DFT results

r²SCAN+D3(BJ)-ATM predicts that the (1 0 0) face of Ca₂BiF (space group P2₁/c, no. 14) (thickness t = 8.8 Å) has a surface formation energy of 0.58 J/m^2.
r2SCAN predicts that Zn2AlIn2MnS8 (space group C2/m) has a ρ of 4.174 g/cm3, an avg. NN distance rNN of 2.398 angstrom, an a of 12.59 angstrom, a cell parameter along the b axis of 7.373 angstrom, a length of lattice vector c of 7.307 angstrom and a cell angle beta (conventional cell) of 124.9 °.
HSEsol gives TiNi5Si (space group P4/mmm) a near-Fermi-level density of states (DOS, window half-width ≈ 0.4 eV) of 0.244 states/eV per atom.
r2SCAN gives the (1 0 0) face of CsGaBr₄ (space group Pnma, no. 62) (thickness t = 12.2 Å) an avg. NN distance rNN of 2.558 angstrom, a film thickness (nucleus to nucleus) of 11.24 angstrom and a shortest interatomic distance d_min of 2.313 angstrom.
vdW-DF-cx predicts that a (100) film of MoAl (about 8 Å thick, with Si for the outermost Al) has a near-Fermi-level density of states (DOS, window half-width ≈ 0.2 eV) of 0.747 states/eV per atom.
LDA predicts that the (1 0 0) face of HfTi₂Si₂ (space group P4/mbm, no. 127) (thickness t = 10.3 Å) (remark: doubtful: it includes the strain energy of another functional's geometry) has a surface formation energy of 2.71 J/m^2.
r2SCAN predicts that Mn4PdPtNi6 (space group C2/m) has a near-Fermi-level density of states (DOS, window half-width ≈ 0.4 eV) of 0.683 states/eV per atom, a spin polarization near the Fermi level of -20.57 %, a maximum spin magnetic moment on a single atom of 3.782 μ_B and a ΔE_mix vs. Cmmm Mn₂PtNi₃ and Cmmm Mn₂PdNi₃ of -2.364 meV atom⁻¹.
r2SCAN gives a neutral K vacancy in elpasolite-type K2LiFeF6 (space group Fm-3m) (30-atom cell) a net spin magnetic moment per cell of 14 μ_B and a maximum spin magnetic moment on a single atom of 4.112 μ_B.
RS-DDH gives a vanadium-on-Hf substitution in La₂Hf₃O₉ (space group I23, no. 197) (1 out of 6) a computed occupied-unoccupied gap of 3.602 eV, a net spin magnetic moment per cell of 1 μ_B and a maximum spin magnetic moment on a single atom of 0.961 μ_B.
LDA gives LaGe₃ (space group R3̄m, no. 166) (remark: doubtful: it includes the strain energy of another functional's geometry) a formation energy from the elements of -0.47 eV per atom.
HSE06 predicts that the (0 1 0) face of Au₅Cu (space group Amm2, no. 38) (thickness t = 8.5 Å) has a near-Fermi-level density of states (DOS, window half-width ≈ 0.2 eV) of 0.267 states/eV per atom.
MS1 predicts that a Ge-on-Al substitution (Ge_{Al}) (4-fold site) in θ-Al₂O₃ (1 out of 24) (remark: doubtful: it includes the strain energy of another functional's geometry) has an energy of substitution of 6.02 eV.
PBEsol gives RuCo₂Cu₄Au₂ (space group Immm, no. 71) an atomic volume of 12.8 Å³ per atom.
LDA gives a Nb-on-W substitution (Nb_{W}) in BaWO₄ (space group C2/c, no. 15) (1 out of 4) (remark: doubtful: it includes the strain energy of another functional's geometry) an energy of substitution of 1.41 eV.
r2SCAN gives Bi substituting for Pt in L12 CrPt3 (space group Pm-3m) (1 in 24) a near-Fermi-level density of states (DOS, window half-width ≈ 0.4 eV) of 1.007 states/eV per atom, a spin polarization near the Fermi level of 56.99 % and a maximum spin magnetic moment on a single atom of 3.296 μ_B.
r2SCAN predicts that a Sn-on-Ga substitution (Sn_{Ga}) in Pt₂NiGa (space group P4/mmm, no. 123) (1 out of 8) (remark: doubtful) has an energy of substitution of -0.09 eV.
r²SCAN+D3(BJ)-ATM+SOC gives an Al-on-Zn substitution (Al_{Zn}) (site 2 of 5) in Cd₂Zn₅Te₇ (space group P1, no. 1) (1 out of 10) (remark: doubtful: it includes the strain energy of another functional's geometry) an energy of substitution of 1.37 eV.
HSE06 gives VN (space group I4₁md, no. 109) a computed widest gap in the density of states around EF of 0.394 eV and a computed occupied-unoccupied gap of 0.394 eV. Experiment gives VN (NaCl type, Fm-3m) a band gap of 0 eV (a metal, no gap).
WC gives ordered Ga₀.₈Al₀.₂As₀.₁P₀.₁Sb₀.₈ (space group Cm, no. 8) a near-Fermi-level density of states (DOS, window half-width ≈ 0.4 eV) of 0.050 states/eV per atom.
HISS gives the (101) surface of PtTe (space group P42/mmc) (6.8 Å film) a near-Fermi-level density of states (DOS, window half-width ≈ 0.2 eV) of 0.488 states/eV per atom.
r2SCAN gives the (1 0 0) face of Ca₂Ir₂In (space group P4/mbm, no. 127) (thickness t = 6.9 Å) a near-Fermi-level density of states (DOS, window half-width ≈ 0.2 eV) of 0.627 states/eV per atom.
PBEsol gives a (110)-oriented film of MgMnAu₂ (≈9 Å thick, Mg → Zn substitution at the outermost Mg sites) a maximum spin magnetic moment on a single atom of 4.157 μ_B.
MACE-MPA-0 (machine-learned potential) predicts that CsRbK₂PdPtTe₄ (space group P1, no. 1) has an atomic volume of 36.3 Å³ per atom.
PBEsol gives the (110) surface of La2AsSb (space group P4/mmm) (15.7 Å film) a surface formation energy of 0.57 J/m^2.
HSE06 predicts that a neutral Fe vacancy (site 2 of 3) in Li4NbFe3O12 (space group P2) (40-atom cell, from the pure elements) (remark: not the ground state; doubtful: it includes the strain energy of another functional's geometry) has a formation energy of 10.03 eV.
optB88-vdW gives W₂MoGe₂Si₄ (space group I4mm, no. 107) a near-Fermi-level density of states (DOS, window half-width ≈ 0.4 eV) of 0.175 states/eV per atom.
MGGAC gives a neutral Mn-on-Pd antisite defect (Mn_{Pd}) (site 1 of 4) in Sc₂MnPd₉ (space group P4/mmm, no. 123) (supercell of 24 atoms) a near-Fermi-level density of states (DOS, window half-width ≈ 0.4 eV) of 0.501 states/eV per atom, a spin polarization near the Fermi level of 0.72 %, a net spin magnetic moment per cell of 14.29 μ_B and a maximum spin magnetic moment on a single atom of 4.225 μ_B.
LDA gives V substituting for Co in C15 NbCo2 (space group Fd-3m) (1 in 16) (remark: doubtful: the average over energy may be far from the value at the Fermi level itself, and can even change the other way) a near-Fermi-level density of states (DOS, window half-width ≈ 0.4 eV) of 1.369 states/eV per atom.
PBEsol gives a Cu-on-Au substitution (Cu_{Au}) in Au₂In₃Sb (space group P4̄m2, no. 115) (1 out of 8) a near-Fermi-level density of states (DOS, window half-width ≈ 0.4 eV) of 0.371 states/eV per atom.
SevenNet-0 (machine-learned potential) gives Lu₂Sc₂Cu₄O₄Se₃S (space group I4mm, no. 107) a formation energy from the elements of -1.93 eV per atom.
WC predicts that the (1 0 0) face of TaPd (space group P4/nmm, no. 129) (thickness t = 6.6 Å) has a computed energy band gap of 0.00 eV.
vdW-DF3-opt2 predicts that LaTa6Sn6 (space group P6/mmm) has a near-Fermi-level density of states (DOS, window half-width ≈ 0.4 eV) of 0.394 states/eV per atom.